Rb₂AcTa₂O₇ (I4/mmm, No. 139) / DFT (r2SCAN) / number of 4p electrons per rubidium atom in filled states 5.9 / occupied Rb 4p band center relative to the Fermi level -13.57 eV / number of 6d electrons per actinium atom in filled states 1.0 / occupied Ac 6d band center relative to the Fermi level -7.04 eV / number of 5f electrons per actinium atom in filled states 0.4 / occupied Ac 5f band center relative to the Fermi level -6.48 eV
K₂NaPaSe₄ (P2/m, No. 10) / r²SCAN+rVV10 / number of 3p electrons per potassium atom in filled states 6.0 / occupied K 3p band centre relative to the VBM -13.18 eV / number of 6d electrons per protactinium atom in filled states 2.7 / number of 5f electrons per protactinium atom in filled states 1.7 / occupied Pa 5f band centre relative to the VBM -0.94 eV / number of 4p electrons per selenium atom in filled states 4.7
HfZrCuSi₄ (Cmcm, No. 63) / DFT (r2SCAN) / number of 3p electrons per silicon atom in filled states 2.8 / occupied Si 3p band center relative to the Fermi level -3.65 eV
KY2NbO6 (C2/m) / DFT (r2SCAN) / number of 3p electrons per potassium atom in filled states 5.9 / occupied K 3p band centre relative to the VBM -11.83 eV / number of 4d electrons per yttrium atom in filled states 1.1 / occupied Y 4d band centre relative to the VBM -2.44 eV / number of 4d electrons per niobium atom in filled states 2.6 / occupied Nb 4d band centre relative to the VBM -3.47 eV
C₁₂H₉NO₃S₂ (P1̄, No. 2) / r²SCAN+rVV10 / number of 2p electrons per nitrogen atom in filled states 3.5 / occupied N 2p band centre relative to the VBM -4.10 eV / number of 3p electrons per sulfur atom in filled states 3.7 / occupied S 3p band centre relative to the VBM -4.08 eV
Hf₈C₃N₄ (C2/m, No. 12) / DFT (r2SCAN) / number of 5d electrons per hafnium atom in filled states 2.6 / occupied Hf 5d band center relative to the Fermi level -4.01 eV / number of 2p electrons per carbon atom in filled states 3.4 / occupied C 2p band center relative to the Fermi level -3.89 eV / number of 2p electrons per nitrogen atom in filled states 4.1 / occupied N 2p band center relative to the Fermi level -5.58 eV
NiGaO3 (P-1) / r²SCAN+U / number of 3d electrons per nickel atom in filled states 8.0 / occupied Ni 3d band centre relative to the VBM -3.28 eV / number of 4s electrons per gallium atom in filled states 0.5 / occupied Ga 4s band centre relative to the VBM -6.06 eV / number of 4p electrons per gallium atom in filled states 0.7 / occupied Ga 4p band centre relative to the VBM -4.21 eV
MoGa₁₂Al₆ (R3̄, No. 148) / DFT (r2SCAN) / number of 3p electrons per aluminum atom in filled states 2.0 / occupied Al 3p band center relative to the Fermi level -4.34 eV
ScFe₈Al₃ (P3m1, No. 156) / DFT (r2SCAN) / number of 3d electrons per scandium atom in filled states 2.0 / occupied Sc 3d band center relative to the Fermi level -1.93 eV / number of 3d electrons per iron atom in filled states 6.8 / occupied Fe 3d band center relative to the Fermi level -2.45 eV / number of 3p electrons per aluminum atom in filled states 2.6 / occupied Al 3p band center relative to the Fermi level -3.63 eV
Na₄MgBr₆ (Cc, No. 9) / r²SCAN+rVV10 / number of 4p electrons per bromine atom in filled states 5.7 / occupied Br 4p band centre relative to the VBM -0.87 eV
YHf₂Ga₂ (P4/mbm, No. 127) / DFT (r2SCAN) / number of 4p electrons per gallium atom in filled states 2.4 / occupied Ga 4p band center relative to the Fermi level -2.43 eV
La₃Mg₅ (Im3̄m, No. 229) / DFT (r2SCAN) / number of 5d electrons per lanthanum atom in filled states 2.9 / occupied La 5d band center relative to the Fermi level -1.19 eV / number of 4f electrons per lanthanum atom in filled states 0.1 / occupied La 4f band center relative to the Fermi level -0.68 eV
C₃₂H₃₀N₆O₆V₂ (P1̄, No. 2) / r²SCAN+rVV10 / number of 2p electrons per carbon atom in filled states 2.7 / occupied C 2p band centre relative to the VBM -5.75 eV / number of 2p electrons per oxygen atom in filled states 4.7 / occupied O 2p band centre relative to the VBM -3.01 eV
C₄H₁₂N₂O₁₀Se₂V₂ (P2₁/c, No. 14) / r²SCAN+rVV10 / number of 2p electrons per nitrogen atom in filled states 3.6 / occupied N 2p band centre relative to the VBM -6.91 eV / number of 1s electrons per hydrogen atom in filled states 0.6 / occupied H 1s band centre relative to the VBM -5.61 eV / number of 3d electrons per vanadium atom in filled states 2.9 / occupied V 3d band centre relative to the VBM -2.85 eV
NaFeP₂O₆F₂ (P2₁/c, No. 14) / r²SCAN+U / number of 2p electrons per fluorine atom in filled states 5.5 / occupied F 2p band centre relative to the VBM -5.06 eV
SrIrSb₂ (Immm, No. 71) / r²SCAN+rVV10 / number of 5d electrons per iridium atom in filled states 8.3 / occupied Ir 5d band center relative to the Fermi level -2.87 eV / number of 5s electrons per antimony atom in filled states 1.7 / occupied Sb 5s band center relative to the Fermi level -9.90 eV / number of 5p electrons per antimony atom in filled states 3.6 / occupied Sb 5p band center relative to the Fermi level -3.52 eV
Y₄InAl₃ (P4/mmm, No. 123) / DFT (r2SCAN) / number of 3p electrons per aluminum atom in filled states 2.2 / occupied Al 3p band center relative to the Fermi level -2.29 eV
Co₂RhGa₄ (I4/mmm, No. 139) / DFT (r2SCAN) / number of 4p electrons per gallium atom in filled states 2.2 / occupied Ga 4p band center relative to the Fermi level -4.42 eV
K4OI2 (I4/mmm) / r²SCAN+rVV10 / number of 3p electrons per potassium atom in filled states 6.0 / occupied K 3p band centre relative to the VBM -14.16 eV / number of 2p electrons per oxygen atom in filled states 5.4 / occupied O 2p band centre relative to the VBM -0.45 eV / number of 5p electrons per iodine atom in filled states 5.7 / occupied I 5p band centre relative to the VBM -3.47 eV
Sc3FeCo8 (R3m) / DFT (r2SCAN) / number of 3d electrons per scandium atom in filled states 2.0 / occupied Sc 3d band center relative to the Fermi level -2.36 eV / number of 3d electrons per iron atom in filled states 6.6 / occupied Fe 3d band center relative to the Fermi level -3.35 eV / number of 3d electrons per cobalt atom in filled states 7.8 / occupied Co 3d band center relative to the Fermi level -2.66 eV
Ti₄V₂Zn₃C₃ (C2/c, No. 15) / DFT (r2SCAN) / number of 2p electrons per carbon atom in filled states 3.4 / occupied C 2p band center relative to the Fermi level -3.84 eV
Ta2PdPt9 (P4/mmm) / DFT (r2SCAN) / number of 5d electrons per tantalum atom in filled states 3.8 / occupied Ta 5d band center relative to the Fermi level -4.20 eV / number of 4d electrons per palladium atom in filled states 9.3 / occupied Pd 4d band center relative to the Fermi level -2.38 eV / number of 5d electrons per platinum atom in filled states 8.9 / occupied Pt 5d band center relative to the Fermi level -3.84 eV
C₁₂H₉ClMnN₈ (P1̄, No. 2) / r²SCAN+rVV10 / number of 1s electrons per hydrogen atom in filled states 0.6 / occupied H 1s band centre relative to the VBM -6.95 eV / number of 3p electrons per chlorine atom in filled states 5.0 / occupied Cl 3p band centre relative to the VBM -4.55 eV
C₁₁H₁₆Cl₂CuN₄ (P1̄, No. 2) / r²SCAN+rVV10 / number of 2p electrons per carbon atom in filled states 2.8 / occupied C 2p band centre relative to the VBM -4.65 eV / number of 3p electrons per chlorine atom in filled states 5.6 / occupied Cl 3p band centre relative to the VBM -1.89 eV
C12H12O3SeW (P-1) / r²SCAN+rVV10 / number of 2p electrons per oxygen atom in filled states 4.4 / occupied O 2p band centre relative to the VBM -6.75 eV / number of 4p electrons per selenium atom in filled states 4.2 / occupied Se 4p band centre relative to the VBM -1.70 eV
RbMn(CN)₃ (P2₁/c, No. 14) / DFT (r2SCAN) / number of 4p electrons per rubidium atom in filled states 6.0 / occupied Rb 4p band centre relative to the VBM -11.04 eV / number of 3d electrons per manganese atom in filled states 5.5 / occupied Mn 3d band centre relative to the VBM -2.34 eV / number of 2p electrons per carbon atom in filled states 2.5 / occupied C 2p band centre relative to the VBM -4.77 eV
CaLa₃P₄ (Pm3̄m, No. 221) / r²SCAN+rVV10 / number of 5d electrons per lanthanum atom in filled states 2.0 / number of 4f electrons per lanthanum atom in filled states 0.2 / occupied La 4f band center relative to the Fermi level -0.76 eV / number of 3p electrons per phosphorus atom in filled states 4.1 / occupied P 3p band center relative to the Fermi level -1.05 eV
Zr₆IrGe₂ (P6̄2m, No. 189) / DFT (r2SCAN) / number of 4d electrons per zirconium atom in filled states 3.1 / occupied Zr 4d band center relative to the Fermi level -1.70 eV / number of 5d electrons per iridium atom in filled states 7.8 / occupied Ir 5d band center relative to the Fermi level -3.44 eV / number of 4s electrons per germanium atom in filled states 1.4 / occupied Ge 4s band center relative to the Fermi level -8.69 eV
ScRhGa₅ (P4/mmm, No. 123) / DFT (r2SCAN) / number of 3d electrons per scandium atom in filled states 2.1 / occupied Sc 3d band center relative to the Fermi level -2.41 eV / number of 4d electrons per rhodium atom in filled states 8.4 / occupied Rh 4d band center relative to the Fermi level -3.30 eV / number of 4s electrons per gallium atom in filled states 1.1 / occupied Ga 4s band center relative to the Fermi level -6.84 eV
PbInGaF6 (P312) / DFT (r2SCAN) / number of 5p electrons per indium atom in filled states 0.4 / occupied In 5p band centre relative to the VBM -3.97 eV / number of 4s electrons per gallium atom in filled states 0.4 / occupied Ga 4s band centre relative to the VBM -6.97 eV / number of 4p electrons per gallium atom in filled states 0.6 / occupied Ga 4p band centre relative to the VBM -5.12 eV
CsK₂Al₃F₁₂ (R3̄m, No. 166) / DFT (r2SCAN) / number of 2p electrons per fluorine atom in filled states 5.7 / occupied F 2p band centre relative to the VBM -1.92 eV
K₄NiP₂S₈ (P1̄, No. 2) / r²SCAN+rVV10 / number of 3p electrons per potassium atom in filled states 6.0 / occupied K 3p band centre relative to the VBM -13.44 eV / number of 3d electrons per nickel atom in filled states 8.7 / occupied Ni 3d band centre relative to the VBM -1.10 eV / number of 3p electrons per phosphorus atom in filled states 2.8 / number of 3p electrons per sulfur atom in filled states 4.7